Calculated properties

r2SCAN on r2SCAN+rVV10 geometries gives an O atom (bonded to C, and to Hf of the surface; accepting an H bond from O) of intact adsorbed acetylacetone (enol) on (-111) face of monoclinic-phase HfO2 hydroxylated to 2.3 terminal and 2.3 bridging OH nm⁻² with 2.3 coadsorbed H2O nm⁻² (θ = 0.76 nm⁻²) (remark: at best metastable, as a reacted form is lower) a ground-state QTAIM charge of O of -1.25 e, a QTAIM charge of O in the presence of the core hole, including the hole's charge of -0.76 e and an adsorbate's uptake of Bader electrons in response to core ionisation (overstates the charge transfer) of 0.14.
r2SCAN+rVV10 predicts that the band of the Mo-O stretch of O bonded to Mo (one mode per cell) at the reacting site before the step O-H* + O-MoOCl3* → (O)2MoOCl2* + HCl (earlier: MoOCl4 binds at O-H and loses Cl as HCl) on a-SiO2 terminated by OH at an areal density of 4.1 nm⁻² (simulation cell of 1.5 nm²) (remark: one small patch, and a learned potential made the glass) has a d_avg of the bonds involved in the stretching mode of 1.655 Å, a k∥ (Cartesian, interatomic, along the bond) of 54.0 eV/Å² and a contrib. of named motion to band of 71 %.